First-principles data

compound, case, method, (2+/+) charge transition level above the VBM [eV], (2+/+) charge transition level below the CBM [eV]
gallium nitride, "complex of a fluorine atom occupying a nitrogen lattice site and a manganese atom occupying a gallium lattice site, μ_tot(q = +2) = 4 μB, μ_tot(q = +1) = 5 μB", DD-r2SCAN, 0.86, 2.83